We ran HSE06 on r2SCAN geometries on an O atom (bonded to 1 In and 2 Zn; to 1 In and 3 Zn without the defect; 3.69 Å from the defect) at an O vacancy (charge +2; the missing O was bonded to 1 In, 1 Ga and 1 Zn; nearest metals In at 1.7 Å, Zn at 2.1 Å, Zn at 3.0 Å, Ga at 3.1 Å and Ga at 3.4 Å) in InGaZnO4 in the amorphous state (remark: such values missed their lab check; a learned potential made the glass; includes a lasting rearrangement of the glass) and found that its ¹⁷O C_Q is 3.32 MHz.